Computed values

Formula; Space group; Theory; Remark; Result
alpha-AgGaO2; R-3m; r2SCAN; -; "volumetric mass density 7.27 g cm⁻³; energy relative to competing phases -63 meV atom⁻¹; cohesion energy 4.27 eV per atom"
BaCu4S4; I4/m; r²SCAN+rVV10; -; net spin moment 0.00 μB per atom
C36 Laves phase Ni2Mg; -; r²SCAN+rVV10, for the best-conducting or the mean polarisation; above a zero of ε1 at 3.73 eV that is too damped to count; ħω_p of the lowest plasmon (most conductive polarisation or polarisation average) 11.42 eV
Tl2Mg4Ac; P42/mnm; r2SCAN; -; net spin moment 0.00 μB per atom